Simulation summary

compound & symmetry & theory & result \\
\hline
AlFeLa$_{2}$O$_{6}$ & R-3, #148 & GW (G0W0@r²SCAN) & theoretical smallest direct band-gap energy E$_{g}$,dir 3.36 eV; theoretical SOC-corrected band gap 3.36 eV; quasiparticle weight at the valence band maximum 0.72; quasiparticle renormalization factor Z at the CBM 0.68 \\
TaTlNa$_{2}$O$_{4}$ & I-42m, #121 & HSE & theoretical smallest direct band-gap energy E$_{g}$,dir 4.71 eV; theoretical SOC-corrected band gap 4.43 eV; theoretical minimum vertical band gap in the presence of SOC 4.50 eV \\
Mn$_{2}$Ti$_{3}$WP$_{6}$O$_{24}$ & R3, #146 & HSE & theoretical smallest direct band-gap energy E$_{g}$,dir 1.08 eV \\
Cd$_{2}$MgRb$_{3}$F$_{9}$ & P-3m1, #164 & HSE & theoretical smallest direct band-gap energy E$_{g}$,dir 6.48 eV; theoretical SOC-corrected band gap 6.39 eV \\
C$_{8}$H$_{12}$BrNO$_{3}$ & P1, #1 & HSE & theoretical smallest direct band-gap energy E$_{g}$,dir 4.55 eV; theoretical SOC-corrected band gap 4.54 eV \\
Ga$_{4}$CaSe$_{7}$ & Pmn2$_{1}$, #31 & r²SCAN+rVV10 & theoretical smallest direct band-gap energy E$_{g}$,dir 2.38 eV \\
KGeON & Pca2$_{1}$, #29 & HSE & theoretical smallest direct band-gap energy E$_{g}$,dir 4.47 eV; theoretical SOC-corrected band gap 4.47 eV \\
IrPb$_{2}$NaO$_{6}$ & R3, #146 & HSE & theoretical smallest direct band-gap energy E$_{g}$,dir 0.46 eV \\
C$_{18}$H$_{30}$Ag$_{6}$N$_{4}$O$_{18}$S$_{2}$ & P-1, #2 & HSE & theoretical smallest direct band-gap energy E$_{g}$,dir 3.13 eV; theoretical SOC-corrected band gap 3.00 eV \\
Ag6Zn3F14 & P3 & HSE & theoretical smallest direct band-gap energy E$_{g}$,dir 0.79 eV \\
AlN$_{3}$H$_{9}$Cl$_{3}$ & P-1, #2 & HSE & theoretical smallest direct band-gap energy E$_{g}$,dir 6.55 eV; theoretical SOC-corrected band gap 6.45 eV \\
C$_{6}$H$_{6}$N$_{4}$O$_{4}$ & Cc, #9 & r²SCAN+rVV10 & theoretical smallest direct band-gap energy E$_{g}$,dir 1.60 eV \\